First-principles data

At the ωB97M-V/SMD//B3LYP-D4 with 12 explicit outer waters level, the neutral complex [TiF4(H2O)2] in water (octahedral structure, 2S + 1 = 1) shows an intrinsic atomic orbital charge summed over the explicit outer waters of 0.32 e.
At the DD-r²SCAN + one-dimensional multiphonon theory with HSE06 coupling level, the Ag_Hf defect in monoclinic hafnium oxide (net spin moment: 0 μB for charge -1, 1 μB for charge -2) (remark: the host also self-traps holes; other routes probably dominate; such values missed their lab check badly, and real capture can be far faster) shows a hole capture cross section by direct multiphonon emission at 300 K for the defect in charge state -2 of 1e-17 cm².
At the HSE06 on r²SCAN geometries level, an In atom (neighbours O at 2.09, 2.10, 2.11, 2.17 and 2.21 Å; nearest metal Ga at 3.07 Å; 2.34 Å from the defect) at an O vacancy (charge +1; the missing O was bonded to 4 In; nearest metals In at 1.9 Å, In at 2.1 Å, In at 2.3 Å, In at 2.5 Å and Ga at 3.4 Å) in amorphous indium gallium oxide with an atomic In:Ga ratio of 2:1 (remark: a learned potential made the glass; it may ionize in a larger cell; this form is never the stable one in HSE06) shows a s contribution to the local spin moment in the PAW sphere of 0.011 electrons, a n_p↑ − n_p↓ within the atomic PAW sphere of 0.004 electrons and a local d spin magnetization in the PAW sphere of 0.004 electrons.
According to B3LYP-D4/C-PCM, the first intermediate in the aqueous cleavage of the Si-O bond of Si(OH)F2-OH by H3PO4 (3 further explicit waters, etchant at 1 mol/L, associative path; at this point: adduct) has a Si(central)–O(leaving) bond length of 1.670 Å.
At the r²SCAN-D4//ωB97X-D3(BJ) level, the gas-phase dissociative ionization e⁻ + SnMe3(CF3) → SnMe3⁺ + CF3 + 2 e⁻ (remark: not checked against measurements) shows a thermochemical threshold E_th(0 K) of 9.19 eV.
At the PBE0-D3(BJ) level, the gas-phase reaction HfEtCl3 → HfHCl3 + C2H4 (remark: not checked against measurements; the saddle lies below the separated products) shows a ΔH^‡(298 K), single step of 131.9 kJ mol⁻¹ and a ΔS^‡ for one step at 298 K, 1 bar of -19 J/(mol K).
According to transition-state theory on r²SCAN+rVV10, the reaction [C4H7O]* + Hf(OtBu)4 → OtBu* + [C4H7O]Hf(OtBu)3* (Hf(OtBu)4 = tetrakis(tert-butoxo)hafnium) at a full inhibitor layer of butanal (bound by butanal → C4H7O* + ½ H2; 3.8 per nm²), less one molecule per cell, on bare Ru(0001) (1.57 nm² cell, gas at 10 Pa) (remark: not checked against measurements; with estimated vibrations) has a log10(ν / s⁻¹) of the reaction out of the adsorbed state at 250 °C of 11.8 and a log10 of the first-order rate constant for reaction of the adsorbed species, in s⁻¹, at 250 °C of -9.6.
At the r²SCAN + T-matrix and Boltzmann transport level, the As_Zn defect in ZnInGaO4 (indium gallium zinc oxide) [R3m] (ordered host, 1×10²⁰ defects per cm³ in charge state +3, excluding free-carrier scattering) (remark: this method missed its lab check on dopants that give free carriers; the defect's scattering is probably a little low; the real, disordered material conducts heat much less well) shows a κ_L (⊥ c, 300 K) of 18.4 W/m-K and a c-axis lattice thermal conductivity κ_L at 300 K of 13.6 W/m-K.
According to r2SCAN, P42/nmc-phase Hf0.5Zr0.5O2 whose cation sites are 12.5% Gd and whose O sites are 3.12% vacant, the vacancies compensating the dopant (polar-phase (001) in-plane lattice, ε_∥ = 0%, this phase in its lowest-energy epitaxial orientation, single quasirandom Hf14Zr14Gd4O62 supercell) (remark: the same calculation in r2SCAN+rVV10 missed its lab check; the tetragonal cell is distorted, and is tetragonal only on average) has an ε_r^S (static, mean) of 31.1, an ε_⊥ at constant strain (4-fold axis in-plane) of 32.2, a smallest principal value of ε_r^S (static) of 27.6, an intermediate principal value of the clamped static dielectric tensor of 30.2 and a largest eigenvalue of the static dielectric tensor at fixed strain of 35.4.
At the r²SCAN+rVV10 level, trisilylamine adsorbed on α-quartz SiO2(0001) with 9.7 geminal silanols per nm² (molecularly adsorbed at 0.70 per nm²) (remark: this method missed its lab check) shows an adsorption energy (negative if bound) of -0.49 eV.
According to r²SCAN with spin–orbit coupling + Boltzmann transport with a constant mean free path, LaPdPb intermetallic [P-62m] (r2SCAN-relaxed structure) (remark: not checked against measurements) has an orbital MR (B ⊥ I, Bλ = 100 T nm, three-axis average) of 0.95 %, an orbital MR (B ⊥ I, Bλ = 1000 T nm, three-axis average) of 46 %, a longitudinal orbital MR (three-axis average, field × mean free path = 100 T nm) of 0.18 % and a longitudinal orbital MR (three-axis average, field × mean free path = 1000 T nm) of 3.6 %.
At the HISS level, a Si dangling bond (backed by three Si, a centre of the Pb family) near the interface of Si4O5N2/Si(001) (0.9 Å into the Si from interface 1, total charge 0, reaction: Si-H + HF → Si-F + H2) (remark: one path at one site in one model; the reactants have a lower arrangement; not checked against measurements) shows an initial-state energy E_IS referenced to the isolated neutral passivated dangling bond and HF(g) of 0.69 eV.
According to r²SCAN ΔSCF, an O atom (of a hydroxyl; neighbours Ga at 1.85 Å (which has 4 O), In at 2.36 Å (4 O), In at 2.44 Å (5 O); H at 0.984 Å; 0.98 Å from the defect) at interstitial H (charge -1; as a hydroxyl; nearest metals Ga at 2.4 Å, In at 2.7 Å, In at 2.8 Å, Zn at 3.0 Å and In at 3.0 Å) in amorphous In-Ga-Zn-O (In:Ga:Zn = 1:1:2) (remark: a learned potential made the glass; it may ionize in a larger cell; metals trap two of the electrons, and in HSE06 such forms are almost never as stable as charge +1; includes a lasting rearrangement of the glass; without the cell's charged background, about 0.2 eV higher per unit of positive charge) has a core-electron binding energy shift ΔCEBE of O 1s from the O mean in the defect-free film of 0.96 eV.
According to ωB97M-V//ωB97X-D3(BJ), gaseous Ir(acac)(chd) (name: (acetylacetonato)(1,3-cyclohexadiene)iridium) has a C 2p character of the excess-electron orbital in the relaxed anion of 61 %, an O 2p character of the excess-electron orbital in the relaxed anion of 23 %, a H 1s character of the excess-electron orbital in the relaxed anion of 9 %, a fraction of the excess-electron orbital not spanned by the occupied free-atom shells at the anion equilibrium geometry of 5 % and an excess-electron orbital RMS radius (optimised anion) of 2.2 Å.
According to ωB97M-V//ωB97X-D3(BJ), gaseous ScO(OH) (name: hydroxooxoscandium) has a Sc 4s character of the excess-electron orbital in the relaxed anion of 59 %, a Sc 3d character of the excess-electron orbital in the relaxed anion of 8 %, a fraction of the excess-electron orbital not spanned by the occupied free-atom shells at the anion equilibrium geometry of 30 % and an excess-electron orbital RMS radius (optimised anion) of 2.6 Å.
At the LAK + Boltzmann transport with a constant mean free path level, In4PbBi3 [I4/mcm] (r2SCAN structure) (remark: the same calculation in r2SCAN missed its lab check; without dispersion, so weakly bound layers or chains may lie too far apart; so anisotropic that a polycrystal's value can lie far from the mean) shows a normal Hall coefficient at 295 K (low field along a, negative for n-type conduction) of 14.3 ×10⁻¹⁰ m³/C, an ordinary Hall coefficient R_0 in the low-field limit (T = 295 K, H ∥ c, negative for electrons) of 3.71 ×10⁻¹⁰ m³/C and a direction-averaged initial slope dρ_H/dB of the ordinary Hall resistivity at 295 K (negative if electron-like) of 10.8 ×10⁻¹⁰ m³/C.
According to transition-state theory on optB88-vdW//r²SCAN+rVV10 (no better than guessing on published processes), the initial uptake of tetrakis(dimethylamido)hafnium after the inhibitor N,N-dimethylaniline (100 Pa; a layer with a one-molecule gap in each cell wherever it stays) on bare Ru(0001) versus amorphous HfO2 with 6.7 OH per nm² (precursor at 10 Pa) (remark: r2SCAN+rVV10 missed its lab check on sticking probabilities; first steps on ideal surfaces, not a film's selectivity; one patch of a glass that a learned potential made; this approach missed its lab check on selectivity; uptake on Ru(0001) may be too high) has a log10 uptake rate on Ru(0001) minus log10 uptake rate on HfO2 at 150 °C of 0.0, a log10 uptake rate on Ru(0001) minus log10 uptake rate on HfO2 at 250 °C of 0.0 and a log10 uptake rate on Ru(0001) minus log10 uptake rate on HfO2 at 350 °C of 0.0.
At the r2SCAN level, a Ga atom (bonded to 4 O; 3.57 Å from the defect) at an O vacancy (charge +2; the missing O was bonded to 2 In and 1 Ga; nearest metals In at 2.4 Å, In at 2.5 Å, Ga at 3.0 Å, In at 3.2 Å and Ga at 3.4 Å) in amorphous indium gallium oxide with an atomic In:Ga ratio of 3:1 (remark: such values missed their lab check; a learned potential made the glass) shows a ⁷¹Ga quadrupole coupling constant (C_Q) of 14.2 MHz and an asymmetry parameter η of the electric field gradient tensor of 0.31.
At the LAK on r²SCAN geometries level, InGaZnO4 (R3m) containing 1.4×10²¹ cm⁻³ of Si_In defects (11.1% of In sites) (crystalline, separate Ga and Zn layers, periodic dopants (q = 0), undoped r2SCAN cell, w/o SOC) (remark: not checked against measurements) shows a zone-folding-corrected Fermi velocity ratio v_F(doped)/v_F(undoped band) of 0.98, an unfolded spectral weight at the Fermi wave vector k_F of 95 %, a proportion of the band's wavefunction weight on Si sites at E = E_F of 1.1 % and a projection of the pristine host band onto the atom the dopant replaces, at the Fermi surface of 2.9 %.
At the DD-r²SCAN level, the B_C–B_C complex in cubic diamond (carbon) (most stable configuration of each charge state) shows a lowest eigenvalue of the elastic dipole tensor in charge state 0 (positive for lattice expansion) of 7.8 eV, a middle principal value of the elastic dipole tensor P_ij at q = 0 (positive = expands the crystal) of 15.3 eV and a largest eigenvalue of the defect force-dipole tensor at charge 0 (positive when the defect expands the lattice) of 15.3 eV.
At the r2SCAN level, tantalum on the Al sublattice at the Σ3 (112)[1-10] symmetric tilt grain boundary in RuAl with the CsCl structure (solute concentration per unit boundary area: 1.15 nm⁻²) shows a closest Ta-Ru approach of 2.59 Å, a closest Ta-Al approach of 3.02 Å, a net Bader charge of the Ta solute atom of 1.37 e and a segregation-induced normal expansion of the grain boundary, relative to the undecorated boundary of 0.04 Å.
According to r²SCAN + a Boltzmann size-effect model, α-calcium ((001) single crystal, transport along [110], fully diffuse surface scattering (p = 0)) (remark: not checked against measurements) has an electrical resistivity at T = 295 K for a square cross-section interconnect line with 5 nm width of 30.6 μΩ cm, an electrical resistivity at T = 295 K for a square cross-section interconnect line with 10 nm width of 18.4 μΩ cm and an electrical resistivity at T = 295 K for a square cross-section interconnect line with 20 nm width of 12.1 μΩ cm.
At the optB88-vdW//rev-vdW-DF2 level, adsorbed SiI4 on Si-terminated TaSi2(10-12) (remark: the same calculation in rev-vdW-DF2 missed its lab check; some starts fell apart, so it may be short-lived) shows an adsorption energy E_ads (negative = bound) of -0.87 eV and an E_f [HI(g)/SiH4(g)/H2(g) reference] of -3.61 eV.
According to LAK on r²SCAN geometries, an O atom (bonded to 3 In; 3.37 Å from the defect) at an O vacancy (charge 0; the missing O was bonded to 3 In and 1 Ga; nearest metals Ga at 1.8 Å, In at 2.0 Å, In at 2.4 Å, In at 2.5 Å and Ga at 3.5 Å) in amorphous In-Ga-Zn oxide (In:Ga:Zn = 2:1:2) (remark: such values missed their lab check; a learned potential made the glass) has a NQCC C_Q for ¹⁷O of 5.34 MHz.